Within r2SCAN on r2SCAN+rVV10 geometries, an unsupported 5-cation-layer HfO2 (-111) slab cleaved from the monoclinic P21/c phase (3 HCl adsorbed on each surface per 44 Å² cell) (remark: not checked against measurements; sensitive to the arrangement of H) is found to have a size of the vacuum-level shift from one face to the other of 0.00 eV.